1. near-interface Si dangling-bond defect backed by one N and two C at nitrided SiO2 on 4H-SiC(11-20), 0.6 Å into the 4H-SiC from interface 2, total charge 0, reaction: Si-H + H′2 → Si-H′ + HH′: r²SCAN + transition-state theory with a kT/h prefactor (remark: one path at one site in one model; the same calculation in HSE06 missed its lab check) log10(k_forward [s⁻¹]), ZPE included, at 125 °C -12.5, log10(k_forward [s⁻¹]), ZPE included, at 400 °C -1.9, log10 k_−1 (k_−1 in s⁻¹, reverse step, ZPE-corrected) at 125 °C -20.5, log10 k_−1 (k_−1 in s⁻¹, reverse step, ZPE-corrected) at 400 °C -6.6